Within optB88-vdW, Ta5Nb4 (Fmmm) is found to have a density of electronic states g(E) within roughly 0.2 eV on either side of the Fermi level of 1.427 states/eV per atom.

V2PtPdGa2 (P-6m2) was studied in DFT (LDA) (remark: not the ground state; doubtful), where its density of electronic states g(E) within roughly 0.2 eV on either side of the Fermi level equals 0.875 states/eV per atom.

ZrPdSi (P-62m) was studied in HISS+SOC, where its density of electronic states g(E) within roughly 0.2 eV on either side of the Fermi level equals 0.282 states/eV per atom.

Within DFT-PBEsol, Mn4RuGe (Cmmm) (remark: doubtful) is found to have a density of electronic states g(E) within roughly 0.2 eV on either side of the Fermi level of 1.151 states/eV per atom, a DOS spin polarization near EF of -5.65 % and a largest local spin magnetic moment μ_spin of 2.140 μB.

Within rSCAN, Mo2GaC MAX phase (P63/mmc) (-2.4% uniaxial strain along [0001], other dimensions held) is found to have a density of electronic states g(E) within roughly 0.2 eV on either side of the Fermi level of 0.531 states/eV per atom.

LaAu4Sn3 (P4/mmm) was studied in WC, where its density of electronic states g(E) within roughly 0.2 eV on either side of the Fermi level equals 0.429 states/eV per atom.

Within vdW-DF-cx, Ta2Au (C2/m) (keeping the V2Au lattice) is found to have a density of electronic states g(E) within roughly 0.2 eV on either side of the Fermi level of 0.733 states/eV per atom.

La3Ni2N3P2 (I4/mmm) was studied in HISS, where its density of electronic states g(E) within roughly 0.2 eV on either side of the Fermi level equals 0.220 states/eV per atom.

BaSr4La4 (I4/mmm) was studied in PBEsol+D3, where its density of electronic states g(E) within roughly 0.2 eV on either side of the Fermi level equals 1.658 states/eV per atom.

Within hybrid DFT (HSE06), IrRh6Zn (P4/mmm) (remark: doubtful: the average over energy may be far from the value at the Fermi level itself, and can even change the other way) is found to have a density of electronic states g(E) within roughly 0.2 eV on either side of the Fermi level of 0.574 states/eV per atom.

Within optB86b-vdW, Mo3PtB4 (Pmmm) is found to have a density of electronic states g(E) within roughly 0.2 eV on either side of the Fermi level of 0.485 states/eV per atom.

Within vdW-DF3-opt2, BaNiSn2 (Cmcm) is found to have a density of electronic states g(E) within roughly 0.2 eV on either side of the Fermi level of 0.602 states/eV per atom.

Within DFT (r2SCAN), Hf4Ni (Ibam) is found to have a density of electronic states g(E) within roughly 0.2 eV on either side of the Fermi level of 0.760 states/eV per atom.

Ge3Si3C2 (Pm) (under biaxial strain of +0.5% in the (001) plane) was studied in DFT-PBEsol, where its density of electronic states g(E) within roughly 0.2 eV on either side of the Fermi level equals 0.197 states/eV per atom, its energy relative to the unstrained structure equals 0.395 meV/atom and its average in-plane stress (tensile positive) equals 0.864 GPa.

Re3Ge (I4/mmm) (keeping the Mn3Ge lattice) was studied in LDA (VWN), where its density of electronic states g(E) within roughly 0.2 eV on either side of the Fermi level equals 0.821 states/eV per atom and its average vF equals 5.333 10⁵ m/s.

Within DFT-PBEsol, Sr3PtAl2InSi2 (Amm2) is found to have a density of electronic states g(E) within roughly 0.2 eV on either side of the Fermi level of 0.415 states/eV per atom.